1. amorphous indium gallium zinc oxide with an atomic ratio of In:Ga:Zn = 1:2:1, Zn atom (neighbours O at 1.98, 2.01, 2.06, 2.08 and 2.16 Å; nearest metal Zn at 2.99 Å), undefected host, quenched structure no. 5: LAK ΔSCF on r2SCAN geometries (remark: not checked against measurements; a learned potential made the glass) Zn 2p chemical shift in binding energy, referenced to the average of all Zn sites in the defect-free film -0.45 eV
2. amorphous HfO2 on amorphous InGaZn4O7, Zn atom (bonded to 3 O at 1.97 to 2.06 Å and 1 Zn at 2.79 Å; 1.8 Å from the defect's centre; 5.6 Å into the amorphous InGaZn4O7 from the interface) at an O vacancy (charge 0; 5.5 Å into the amorphous InGaZn4O7 from the interface) in a stack: r2SCAN ΔSCF on HSE06 geometries (remark: atoms' shifts narrowly missed their lab check; one small model of the interface) defect-induced shift in the Zn 2p binding energy of the same atom 0.06 eV
3. non-crystalline Ga-Zn oxide of metal composition Ga:Zn = 1:5, Zn atom (neighbours O at 1.75 and 1.76 Å; nearest metal Zn at 2.78 Å; 2.42 Å from the defect) at an O vacancy (charge +2; the missing O was bonded to 4 Zn; nearest metals Zn at 2.3 Å, Zn at 2.4 Å, Zn at 2.6 Å, Zn at 3.3 Å and Zn at 3.4 Å): HSE06 ΔSCF on r2SCAN geometries (remark: not checked against measurements; a learned potential made the glass; without the cell's charged background, about 0.2 eV higher per unit of positive charge) Zn 2p chemical shift in binding energy, referenced to the average of all Zn sites in the defect-free film 2.12 eV
4. amorphous indium gallium zinc oxide with an atomic ratio of In:Ga:Zn = 2:1:3, nearest metal to an H on metal at an O vacancy holding one H (charge -1; with two electrons trapped on metals): HSE06 ΔSCF on r2SCAN geometries (remark: not checked against measurements; a learned potential made the glass; without the cell's charged background, about 0.2 eV higher per unit of positive charge; most sites may ionize in a larger cell; some sites aren't minima in HSE06; some sites include a lasting rearrangement of the glass; most sites are probably less stable than at charge +1) Zn 2p XPS binding energy shift from the zinc average of the defect-free film, mean of the 3 sites coordinated to 4 O and 1 H -0.08 eV
5. amorphous indium gallium zinc oxide with an atomic ratio of In:Ga:Zn = 3:1:2, Zn atom (neighbours O at 1.91, 2.01 and 2.05 Å; H at 1.67 Å; nearest metal Zn at 2.66 Å; 1.67 Å from the defect) at an O vacancy with one H 4.0 Å away (charge -1; as H on metal; the missing O was bonded to 2 In and 2 Zn; the metals nearest to the vacant site are In at 1.3 Å, In at 1.7 Å, In at 2.8 Å, Zn at 3.8 Å and Ga at 3.8 Å): HSE06 ΔSCF on r2SCAN geometries (remark: not checked against measurements; a learned potential made the glass; metals trap two of the electrons, and in HSE06 such forms are almost never as stable as charge +1; without the cell's charged background, about 0.2 eV higher per unit of positive charge) Zn 2p chemical shift in binding energy, referenced to the average of all Zn sites in the defect-free film 0.12 eV
6. gallium phosphide GaP, Zn–Te defect pair (Zn(Ga)–Te(P)), charge 0, atom: Zn with 3 P at 2.32 Å and 1 Te at 2.65 Å, part of the defect: r2SCAN ΔSCF (remark: such values missed their lab check, which had only other elements; one k-point can split like atoms by about 0.3 eV) Zn 2p BE shift referenced to the zinc-on-gallium defect with charge -1 0.56 eV, initial-state component of the Zn 2p XPS chemical shift, referenced to zinc substituting for gallium in the -1 charge state 0.52 eV, core-hole screening contribution to the Zn 2p binding-energy shift with respect to substitutional Zn_Ga with charge -1 0.04 eV
7. non-crystalline In-Zn oxide of metal composition In:Zn = 1:5, Zn atom (with a share of the trapped electrons; neighbours O at 1.98, 2.08 and 2.16 Å; nearest metal Zn at 2.58 Å; 1.58 Å from the defect) at an O vacancy with one H 2.2 Å away (charge -1; as H on metal; the missing O was bonded to 4 Zn; the metals nearest to the vacant site are Zn at 1.6 Å, Zn at 1.6 Å, Zn at 1.9 Å, Zn at 2.3 Å and Zn at 3.4 Å): HSE06 ΔSCF on r2SCAN geometries (remark: not checked against measurements; a learned potential made the glass; it may ionize in a larger cell; metals trap two of the electrons, and in HSE06 such forms are almost never as stable as charge +1; without the cell's charged background, about 0.2 eV higher per unit of positive charge) Zn 2p chemical shift in binding energy, referenced to the average of all Zn sites in the defect-free film 0.23 eV
8. non-crystalline Ga-Zn oxide of metal composition Ga:Zn = 1:1, Zn atom (neighbours O at 1.88, 1.89 and 1.90 Å; nearest metal Zn at 2.80 Å; 2.51 Å from the defect) at an O vacancy (charge +2; the missing O was bonded to 2 Ga and 1 Zn; nearest metals Zn at 2.5 Å, Ga at 2.9 Å, Ga at 2.9 Å, Zn at 2.9 Å and Ga at 3.1 Å): HSE06 ΔSCF on r2SCAN geometries (remark: not checked against measurements; a learned potential made the glass; includes a lasting rearrangement of the glass; without the cell's charged background, about 0.2 eV higher per unit of positive charge) Zn 2p chemical shift in binding energy, referenced to the average of all Zn sites in the defect-free film 0.96 eV
9. c-In₂O₃, Zn–C defect pair (Zn(In)–C(O)), charge +3, on the In site with 6 O at 2.13 to 2.23 Å, atom: Zn with 1 C at 1.91 Å and 3 O at 1.95 to 1.98 Å, part of the defect: HSE06 ΔSCF on r2SCAN geometries (remark: such values missed their lab check, which had only other elements) Zn 2p BE shift referenced to the zinc-on-indium defect with charge -1 1.85 eV
10. amorphous indium gallium zinc oxide with an atomic ratio of In:Ga:Zn = 1:4:1, Zn atom (neighbours O at 1.94, 1.96, 2.01, 2.14 and 2.23 Å; nearest metal Ga at 2.75 Å), undefected host, quenched structure no. 6: LAK ΔSCF on r2SCAN geometries (remark: not checked against measurements; a learned potential made the glass) Zn 2p chemical shift in binding energy, referenced to the average of all Zn sites in the defect-free film -0.06 eV
11. non-crystalline In-Zn oxide of metal composition In:Zn = 2:1, metal with a share of the trapped electrons at an O vacancy holding one H (charge -1; with two electrons trapped on metals): HSE06 ΔSCF on r2SCAN geometries (remark: not checked against measurements; a learned potential made the glass; without the cell's charged background, about 0.2 eV higher per unit of positive charge; most sites may ionize in a larger cell; some sites aren't minima in HSE06; some sites include a lasting rearrangement of the glass; most sites are probably less stable than at charge +1) Zn 2p core-level shift (CLS) averaged over 5 Zn sites and referenced to the mean Zn binding energy in the defect-free film -0.18 eV, lower end of the range of Zn 2p binding-energy shifts ΔEb at 5 Zn sites (zero at the Zn mean of the film without defects) -0.53 eV, XPS binding-energy shift of Zn 2p from the zinc average in the defect-free film (highest value among 5 sites where the probed atom is Zn) 0.24 eV
12. non-crystalline In-Zn oxide of metal composition In:Zn = 1:3, Zn atom (neighbours O at 1.83, 1.85 and 1.88 Å; nearest metal Zn at 2.79 Å; 2.27 Å from the defect) at an O vacancy (charge +2; the missing O was bonded to 2 In and 2 Zn; nearest metals Zn at 2.3 Å, Zn at 2.4 Å, In at 2.5 Å, In at 2.6 Å and Zn at 2.9 Å): LAK ΔSCF on r2SCAN geometries (remark: not checked against measurements; a learned potential made the glass; without the cell's charged background, about 0.2 eV higher per unit of positive charge) Zn 2p chemical shift in binding energy, referenced to the average of all Zn sites in the defect-free film 0.76 eV
13. non-crystalline In-Zn oxide of metal composition In:Zn = 1:1, Zn atom (neighbours O at 1.93, 1.97 and 2.06 Å; H at 1.70 Å; nearest metal Zn at 2.79 Å; 1.7 Å from the defect) at an O vacancy holding two H (charge +2; as one H on metal and a hydroxyl; the missing O was bonded to 2 In and 2 Zn; nearest metals Zn at 1.9 Å, In at 2.1 Å, Zn at 2.6 Å, In at 3.0 Å and In at 3.6 Å): HSE06 ΔSCF on r2SCAN geometries (remark: not checked against measurements; a learned potential made the glass; without the cell's charged background, about 0.2 eV higher per unit of positive charge) Zn 2p chemical shift in binding energy, referenced to the average of all Zn sites in the defect-free film 0.19 eV
14. amorphous In-Ga-Zn oxide (In:Ga:Zn = 1:3:6), Zn atom (with a share of the trapped electrons; neighbours O at 1.99, 2.05 and 2.11 Å; nearest metal Ga at 2.41 Å; 4.47 Å from the defect) at an O vacancy holding one H (charge -1; as H on metal; the missing O was bonded to 1 Ga and 3 Zn; nearest metals Ga at 1.8 Å, Zn at 2.0 Å, Zn at 2.0 Å, Zn at 2.6 Å and In at 3.3 Å): r2SCAN ΔSCF (remark: not checked against measurements; a learned potential made the glass; it may ionize in a larger cell; metals trap two of the electrons, and in HSE06 such forms are almost never as stable as charge +1; without the cell's charged background, about 0.2 eV higher per unit of positive charge) Zn 2p chemical shift in binding energy, referenced to the average of all Zn sites in the defect-free film -0.24 eV
15. amorphous Ga-Zn oxide (Ga:Zn = 1:2), Zn atom (neighbours O at 1.91, 1.93, 2.03 and 2.04 Å; nearest metal Zn at 2.92 Å), defect-free, quenched sample 3: r2SCAN ΔSCF (remark: not checked against measurements; a learned potential made the glass) Zn 2p chemical shift in binding energy, referenced to the average of all Zn sites in the defect-free film 0.01 eV
16. non-crystalline Al₂O₃ layer over a non-crystalline InGaZnO₄ underlayer, Zn atom (bonded to 4 O at 1.96 to 2.02 Å; 2.5 Å from the defect's centre; 3.9 Å into the amorphous InGaZnO4 from the interface) at an O vacancy with added H (charge +3; 1.6 Å into the amorphous InGaZnO4 from the interface) in a stack: HSE06 ΔSCF (remark: atoms' shifts narrowly missed their lab check; one small model of the interface; includes a wider rearrangement of the stack; an unsure alignment; atoms move off their sites; the passivant doesn't stay bonded at the defect) defect-induced shift in the Zn 2p binding energy of the same atom 0.94 eV